[r²SCAN] Ge2O3 (R-3, rhombohedral): volume per atom = 13.9 Å^3/atom
[GGA-PBE] Ta4Mo7B8 (Immm, orthorhombic), no spin: volume per atom = 11.7 Å^3/atom
[r2SCAN+rVV10] GaCl (Pnma, orthorhombic): volume per atom = 23.7 Å^3/atom
[r2SCAN+rVV10] TlTmSe2 (R-3m): volume per atom = 27.8 Å^3/atom